Formula	Space group	expt.	Functional	Result
GaGeSe	P63mc	-	r2SCAN+D4	density 5.07 g/cm³; energy above competing phases 8 meV/atom
PbPoTe	Fmmm	-	r2SCAN+rVV10	density 8.78 g/cm³; energy above competing phases 119 meV/atom; cohesive energy 2.90 eV/atom; states at Fermi level 0.10 per eV per atom
Cu2GeO3	Cmc21	-	PBEsol	density 5.51 g/cm³; energy above competing phases 170 meV/atom
BaCdOS	Cmcm	-	r²SCAN	density 5.68 g/cm³; cohesive energy 4.06 eV/atom
NaGeN	P63mc	-	r²SCAN	density 4.25 g/cm³; energy above competing phases 82 meV/atom; cohesive energy 3.46 eV/atom
PdTe5	P-3m1	-	r2SCAN+rVV10	density 7.39 g/cm³; cohesive energy 2.95 eV/atom; states at Fermi level 0.493 per eV per atom
K5Na2Sr2Te3	P-3m1	-	r2SCAN+rVV10	density 2.16 g/cm³; energy above competing phases 91 meV/atom; cohesive energy 2.41 eV/atom
CsCl-type yttrium antimonide	Pm-3m	YSb (Fm-3m): density 5.97 g/cm³ (298 K), cohesive energy 911 kJ/mol, or 4.72 eV per atom (heats of formation)	r2SCAN+rVV10	density 6.45 g/cm³; energy above competing phases 438 meV/atom; cohesive energy 4.54 eV/atom; states at Fermi level 0.52 per eV per atom
alpha-Bi2O2(SeO3)	-	-	r2SCAN+rVV10	density 7.61 g/cm³; energy above competing phases -52 meV/atom; cohesive energy 4.01 eV/atom
K2LiVO4	Cmc21	-	r²SCAN	density 2.69 g/cm³; energy above competing phases 10 meV/atom; cohesive energy 4.85 eV/atom
Ti2TaN3	Immm	-	r²SCAN	density 8.92 g/cm³; energy above competing phases 88 meV/atom; cohesive energy 6.92 eV/atom; states at Fermi level 0.43 per eV per atom
LiPdF5	C2/c	-	r²SCAN	density 4.12 g/cm³; energy above competing phases 54 meV/atom; cohesive energy 3.35 eV/atom
Zr3AsS5	C2/m	-	r2SCAN+rVV10	density 4.09 g/cm³; cohesive energy 5.60 eV/atom
HfMn2Co3Sb3	Imm2	-	r²SCAN	density 8.79 g/cm³; energy above competing phases 62 meV/atom; cohesive energy 4.14 eV/atom; states at Fermi level 0.43 per eV per atom
molybdenite (molybdenum disulphide)	P63/mmc	density 4.9 g/cm³ (2H), cohesive energy 5.13 eV per atom (heats of formation)	r2SCAN+rVV10	density 4.90 g/cm³; energy above competing phases -258 meV/atom; cohesive energy 5.04 eV/atom
mercury polonide	Pnnm	HgPo (halite type, Fm-3m): density 11.1 g/cm³	r2SCAN+rVV10	density 9.58 g/cm³; energy above competing phases 15 meV/atom; cohesive energy 1.63 eV/atom; states at Fermi level 0.02 per eV per atom